gas-phase dissociative electron attachment e⁻ + MoO(acac) → MoO + acac⁻, acac: acetylacetonato; ωB97M-V//ωB97X-D3(BJ) (remark: not checked against measurements; a ground state's spin is unsure); thermochemical threshold at 0 K 2.39 eV
the reaction SiH3N(CH3)2* → SiH2N(CH3)2* + H* on Ru/Si-terminated CsCl-type RuSi(110); optB88-vdW//rev-vdW-DF2 (remark: the same calculation in rev-vdW-DF2 missed its lab check; the saddle has no imaginary mode on a rigid slab; it probably has a faster way to split); forward barrier E_a,fwd, referenced to the adsorbed reactant 0.11 eV; E_TS relative to the gas-phase reactant -1.83 eV
tetragonal titanium trialuminide (space group I4/mmm), silicon atom occupying an aluminum lattice site, Al(4d) site in the D0_22 phase; r²SCAN; defect relaxation volume (256-site supercell) -4.4 Å3; nearest defect atom–Al distance 2.68 Å; Bader charge on the Si point-defect atom -1.87 e
the reaction CH3C* → CH2C* + H* on Si-terminated tetragonal WSi2(112); r2SCAN+rVV10//rev-vdW-DF2 (remark: the same calculation in rev-vdW-DF2 missed its lab check); forward barrier E_a,fwd, referenced to the adsorbed reactant 1.37 eV
B in place of one Rh atom in the top plane of the Rh(100) surface, B relaxes off the site; RPBE on rescaled rev-vdW-DF2 geometries (remark: the same calculation in rev-vdW-DF2 missed its lab check on pure metals); substitution energy of B for Rh (B referenced to gas-phase BH3 minus 3/2 H2, Rh to solid Rh) -1.02 eV; solute segregation energy (zero at the corresponding site 3.7 Å deep, negative where this site is more stable) -1.28 eV
amorphous In-Ga oxide (In:Ga = 1:2), O atom (neighbours Ga at 1.85 Å (which has 4 O), Ga at 1.88 Å (4 O), In at 2.09 Å (5 O); 2.36 Å from the defect) at interstitial H (charge 0; as H on metal; nearest metals Ga at 2.0 Å, Ga at 2.7 Å, Ga at 2.8 Å, Ga at 3.0 Å and Ga at 3.1 Å); LAK on r2SCAN geometries (remark: a learned potential made the glass; this form is never the stable one in HSE06); s-projected atomic spin population (PAW sphere) 0.005 electrons; spin-up minus spin-down p occupancy of the atom's PAW sphere 0.042 electrons
a free-standing (112) film of 3 cation layers cut from tetragonal (P42/nmc) Hf0.5Zr0.5O2, indexed on a 3.6 × 3.6 × 5.2 Å cell, Hf and Zr in alternate planes, bare, held to its symmetry; r2SCAN+rVV10 (remark: not checked against measurements; keeps its phase only while its symmetry is held); surface energy (mean of both faces) 2.1 J m⁻²; energy above the bulk monoclinic (P21/c) polymorph 1717.9 meV per cation; energy relative to the most stable structure found for this film 254 meV per cation; absolute difference in E_vac between the top and bottom surfaces 0.00 eV
RhSn4 (space group I41/acd), r2SCAN structure; r2SCAN + spin-orbit coupling; G/A (ballistic) across (001) 0.265 ×10¹⁵ S/m²; G/A (ballistic) across (100) 0.315 ×10¹⁵ S/m²; G/A (ballistic) across (110) 0.327 ×10¹⁵ S/m²; G/A (ballistic) across (101) 0.320 ×10¹⁵ S/m²; G/A (ballistic) across (111) 0.329 ×10¹⁵ S/m²
sublimation 1/2 Ga2(hmds)2(Me)2(NH2)2(s) → GaC7H23N2Si2(g), P21/c phase, molecular solid, 2 formula units in each primitive cell; r2SCAN+rVV10//rev-vdW-DF2 (remark: the same calculation in rev-vdW-DF2 missed its lab check on differences between like compounds); E_sub (no ZPE or thermal corrections) 176.5 kJ/mol; molar enthalpy of sublimation at T = 298 K, taken as the electronic sublimation energy minus 2RT 171.6 kJ/mol
V_O in a-In-Ga-Zn-O (In:Ga:Zn = 4:1:1), sample-averaged; HSE06 (relaxed in HSE06) + transition-state theory with r2SCAN prefactors (remark: a learned potential made the glass; not checked against measurements); log₁₀(D / cm² s⁻¹) at 100 °C for E_F = E_CBM, including trapping at q = 0 -19.3; log₁₀(D / cm² s⁻¹) at 200 °C for E_F = E_CBM, including trapping at q = 0 -15.4; log₁₀(D / cm² s⁻¹) at 300 °C for E_F = E_CBM, including trapping at q = 0 -13.0; log₁₀(D / cm² s⁻¹) at 400 °C for E_F = E_CBM, including trapping at q = 0 -11.3
bare copper(111) versus amorphous Al2O3, OH coverage 7.2 nm⁻², initial uptake of HfCl4 after the inhibitor butylphosphonic acid (100 Pa; a full layer wherever it stays), gas-phase precursor at a pressure of 10 Pa; transition-state theory on r2SCAN+rVV10 (no better than guessing on published processes) (remark: this method missed its lab check on sticking probabilities; first steps on ideal surfaces, not a film's selectivity; one patch of a glass that a learned potential made; the limits are for a further step that takes 1 s or no time; the slab has a lower form; this approach missed its lab check on selectivity; uptake on Cu(111) is rough); minimum log10 ratio of the uptake rate on Cu(111) to that on Al2O3 at 150 °C -5.7; upper limit of log10 of the uptake rate on Cu(111) over that on Al2O3 at 150 °C 68.7
O3 on clean monoclinic HfO2(-111), associative (non-dissociative) adsorption at 0.76 nm⁻²; r2SCAN+rVV10; adsorbate charge state from Bader charge analysis (net charge, electron gain negative) -0.75 e; E_vac(after adsorption) − E_vac(before adsorption) 0.23 eV; magnitude of the net Hirshfeld spin moment on the adsorbate 0.93 μ_B